First-principles data

behierite (TaBO4)
functional: r2SCAN
gravimetric heat capacity at constant volume (298 K): 0.346 kJ/(kg K)

TiP2S6 (space group Fdd2)
functional: r2SCAN
remark: signs depend on the cell's orientation
EO coefficient r23: 9.55 pm/V
EO coefficient r33: -8.46 pm/V
EO coefficient r42: 6.85 pm/V
EO coefficient r13: 5.61 pm/V
EO coefficient r51: 2.24 pm/V

BaMnTeO6 (space group P312, No. 149)
functional: r2SCAN+U and HSE06
frequency of the most intense IR-active phonon: 471 cm⁻¹
integrated IR intensity (strongest peak): 2855 km/mol
ΣI_IR: 6190 km/mol
max. polar LO freq.: 716 cm⁻¹

PdIr2F9 (space group P321, No. 150)
functional: r2SCAN
Pd-projected mean phonon frequency: 126 cm⁻¹
Ir-projected mean phonon frequency: 188 cm⁻¹
F-projected mean phonon frequency: 320 cm⁻¹

Ba3NiTa2O9 (space group P-3m1), at 600 K
functional: r2SCAN+U
phonon thermal conductivity along the a axis: 3.4 W/m-K
κ_lat (b axis): 3.4 W/m-K
lattice thermal conductivity along [001]: 2.8 W/m-K

beta-BiI
functional: r2SCAN+rVV10
square root of the per-axis mean-square displacement (MSD) of Bi at 298 K: 0.143 Å
square root of the per-axis mean-square displacement (MSD) of I at 298 K: 0.160 Å

Ca3Mo2O7 (space group Cc)
functional: r2SCAN+U
remark: without LO-TO splitting
highest Γ-point phonon frequency: 741 cm⁻¹

Ca2MgAsP (space group Cmc21), electrons
functional: HSE06+SOC
Seebeck coefficient at 900 K and a carrier concentration of 1e+18 cm⁻³: -575 μV K⁻¹
Seebeck coefficient at 900 K and a carrier concentration of 1e+19 cm⁻³: -379 μV K⁻¹
Seebeck coefficient at 900 K and a carrier concentration of 1e+20 cm⁻³: -201 μV K⁻¹
Seebeck coefficient at 900 K and a carrier concentration of 1e+21 cm⁻³: -96 μV K⁻¹

rhombohedral ErOF, temp. 300 K
functional: r2SCAN
median mean free path of heat-carrying phonons: 21 nm
median heat-carrier speed: 2.8 km/s
κ-weighted median phonon relaxation time: 7.4 ps

AgAuS2 (space group C2/m, No. 12)
functional: r2SCAN+rVV10
electronic density of states N(EF) with SO coupling: 0.09 per eV per atom

Zr2FePtSb2 (space group I-42d)
functional: HSE06+SOC
Seebeck tensor component Saa at 900 K without doping: 177 μV K⁻¹
Seebeck tensor component Scc at 900 K without doping: -693 μV K⁻¹

L12 Ni3Sn
functional: r2SCAN
energy below which phonons contribute half of the electrical resistivity at 77 K: 16 meV